Calculated properties

rhombohedral HgBaO2 [R-3m]; DFT-LDA; calculated minimum direct band gap: 3.102 eV
monoclinic Al7P6As [Cm]; DFT (PBEsol); calculated minimum direct band gap: 1.665 eV